{"compound": "Al₃Ni", "space_group": "Pnma, no. 62", "system": "complex of one Ni atom on an Al site and one Al vacancy", "method": "r2SCAN", "remark": "not checked against measurements; its lowest form is Ni vacancy plus 2 × Ni on Al's site; a lower path may exist; the path runs obliquely to this direction; an unusually small prefactor, for which the harmonic approximation is untested", "effective attempt frequency ν* from the Vineyard formula, b direction [THz]": 0.065}